r2SCAN+rVV10 run on glassy As2Se3, one H2 molecule, at one cell's lowest site, centred 3.15 Å from the nearest atom of the undisturbed glass, closest contact H to As 3.14 Å, at rest (remark: a learned potential made the glass) finished: highest harmonic eigenfrequency of the guest with the glass immobilised = 4300 cm^-1, 2nd highest harmonic vibrational wavenumber of the guest in the rigid glass = 290 cm^-1, 3rd largest harmonic wavenumber of the guest species with the host immobilized = 260 cm^-1, 4th highest harmonic frequency from the guest-only partial Hessian = 210 cm^-1, 5th highest harmonic frequency from the guest-only partial Hessian = 180 cm^-1
r2SCAN+rVV10 run on glassy ZrSiO4, one triplet O2 molecule, at one cell's lowest site, centred 2.42 Å from the nearest atom of the undisturbed glass, closest contact O to O 2.60 Å, at rest (remark: a learned potential made the glass; the search can miss sites where the gas takes an electron or reacts) finished: highest harmonic eigenfrequency of the guest with the glass immobilised = 1640 cm^-1, 2nd highest harmonic vibrational wavenumber of the guest in the rigid glass = 200 cm^-1, 3rd largest harmonic wavenumber of the guest species with the host immobilized = 200 cm^-1, 4th highest harmonic frequency from the guest-only partial Hessian = 120 cm^-1, 5th highest harmonic frequency from the guest-only partial Hessian = 100 cm^-1, 6th highest harmonic frequency from the guest-only partial Hessian = 80 cm^-1
r2SCAN+rVV10 run on amorphous HfAl2O5, one Ne atom, at one cell's lowest site, centred 2.3 Å from the nearest atom of the undisturbed glass, closest contact Ne to O 2.46 Å, at rest (remark: a learned potential made the glass) finished: highest harmonic eigenfrequency of the guest with the glass immobilised = 240 cm^-1, 2nd highest harmonic vibrational wavenumber of the guest in the rigid glass = 210 cm^-1, 3rd largest harmonic wavenumber of the guest species with the host immobilized = 180 cm^-1
r2SCAN+rVV10 run on amorphous ZnSnO3, one H2O molecule, at one cell's bottleneck, in a ring of 3 Sn, 2 Zn and 5 O atoms, centred 1.67 Å from the nearest atom of the undisturbed glass, closest contact H to O 1.27 Å, at the transition state (remark: a learned potential made the glass; bonds of the glass change; for the intact gas, which may also react with the glass) finished: highest harmonic eigenfrequency of the guest with the glass immobilised = 3080 cm^-1, 2nd highest harmonic vibrational wavenumber of the guest in the rigid glass = 1880 cm^-1, 3rd largest harmonic wavenumber of the guest species with the host immobilized = 1570 cm^-1, 4th highest harmonic frequency from the guest-only partial Hessian = 1220 cm^-1, 5th highest harmonic frequency from the guest-only partial Hessian = 1030 cm^-1, 6th highest harmonic frequency from the guest-only partial Hessian = 880 cm^-1
r2SCAN+rVV10 run on glassy TiSi2O6, one CO2 molecule, at one cell's bottleneck, in a ring of 3 Ti, 3 Si and 6 O atoms, centred 2.28 Å from the nearest atom of the undisturbed glass, closest contact O to O 2.58 Å, at the transition state (remark: a learned potential made the glass; for the intact gas, which may also react with the glass) finished: highest harmonic eigenfrequency of the guest with the glass immobilised = 2410 cm^-1, 2nd highest harmonic vibrational wavenumber of the guest in the rigid glass = 1350 cm^-1, 3rd largest harmonic wavenumber of the guest species with the host immobilized = 620 cm^-1, 4th highest harmonic frequency from the guest-only partial Hessian = 600 cm^-1, 5th highest harmonic frequency from the guest-only partial Hessian = 290 cm^-1, 6th highest harmonic frequency from the guest-only partial Hessian = 240 cm^-1
r2SCAN+rVV10 run on glassy GeS2, one CO2 molecule, at one cell's bottleneck, centred 2.53 Å from the nearest atom of the undisturbed glass, closest contact O to S 2.82 Å, at the transition state (remark: a learned potential made the glass) finished: highest harmonic eigenfrequency of the guest with the glass immobilised = 2390 cm^-1, 2nd highest harmonic vibrational wavenumber of the guest in the rigid glass = 1350 cm^-1, 3rd largest harmonic wavenumber of the guest species with the host immobilized = 620 cm^-1, 4th highest harmonic frequency from the guest-only partial Hessian = 590 cm^-1, 5th highest harmonic frequency from the guest-only partial Hessian = 180 cm^-1, 6th highest harmonic frequency from the guest-only partial Hessian = 160 cm^-1
r2SCAN+rVV10 run on glassy LaAlO3, one Kr atom, at one cell's lowest site, centred 2.32 Å from the nearest atom of the undisturbed glass, closest contact Kr to O 2.80 Å, at rest (remark: a learned potential made the glass; the energy may include a settling of the glass) finished: highest harmonic eigenfrequency of the guest with the glass immobilised = 160 cm^-1, 2nd highest harmonic vibrational wavenumber of the guest in the rigid glass = 100 cm^-1, 3rd largest harmonic wavenumber of the guest species with the host immobilized = 90 cm^-1
r2SCAN+rVV10 run on amorphous Zr2Al2O7, one H2 molecule, at one cell's bottleneck, in a ring of 3 Al, 2 Zr and 5 O atoms, centred 1.17 Å from the nearest atom of the undisturbed glass, closest contact H to O 1.74 Å, at the transition state (remark: a learned potential made the glass; bonds of the glass change; for the intact gas, which may also react with the glass; a lower path may be missing) finished: highest harmonic eigenfrequency of the guest with the glass immobilised = 4070 cm^-1, 2nd highest harmonic vibrational wavenumber of the guest in the rigid glass = 1340 cm^-1, 3rd largest harmonic wavenumber of the guest species with the host immobilized = 1060 cm^-1, 4th highest harmonic frequency from the guest-only partial Hessian = 750 cm^-1, 5th highest harmonic frequency from the guest-only partial Hessian = 500 cm^-1
r2SCAN+rVV10 run on amorphous Y2Si2O7, one N2 molecule, at one cell's lowest site, centred 2.23 Å from the nearest atom of the undisturbed glass, closest contact N to O 2.57 Å, at rest (remark: a learned potential made the glass; bonds of the glass change) finished: highest harmonic eigenfrequency of the guest with the glass immobilised = 2450 cm^-1, 2nd highest harmonic vibrational wavenumber of the guest in the rigid glass = 310 cm^-1, 3rd largest harmonic wavenumber of the guest species with the host immobilized = 250 cm^-1, 4th highest harmonic frequency from the guest-only partial Hessian = 220 cm^-1, 5th highest harmonic frequency from the guest-only partial Hessian = 180 cm^-1, 6th highest harmonic frequency from the guest-only partial Hessian = 150 cm^-1
r2SCAN+rVV10 run on glassy La2Si2O7, one Ar atom, at one cell's lowest site, centred 2.51 Å from the nearest atom of the undisturbed glass, closest contact Ar to O 2.65 Å, at rest (remark: a learned potential made the glass) finished: highest harmonic eigenfrequency of the guest with the glass immobilised = 210 cm^-1, 2nd highest harmonic vibrational wavenumber of the guest in the rigid glass = 180 cm^-1, 3rd largest harmonic wavenumber of the guest species with the host immobilized = 140 cm^-1
r2SCAN+rVV10 run on amorphous Hf2Si2O5N2, one triplet O2 molecule, at one cell's lowest site, centred 2.44 Å from the nearest atom of the undisturbed glass, closest contact O to O 2.64 Å, at rest (remark: a learned potential made the glass; the search can miss sites where the gas takes an electron or reacts) finished: highest harmonic eigenfrequency of the guest with the glass immobilised = 1630 cm^-1, 2nd highest harmonic vibrational wavenumber of the guest in the rigid glass = 230 cm^-1, 3rd largest harmonic wavenumber of the guest species with the host immobilized = 210 cm^-1, 4th highest harmonic frequency from the guest-only partial Hessian = 110 cm^-1, 5th highest harmonic frequency from the guest-only partial Hessian = 90 cm^-1, 6th highest harmonic frequency from the guest-only partial Hessian = 60 cm^-1